Computed values

Ge2ZrTiO6 in P4mm / PBEsol / average volume per atom 13.0 Å³ per atom
PdAg₃ in I4/mmm, tetragonal, +3% uniaxial strain along [001] / LDA / average volume per atom 15.6 Å³ per atom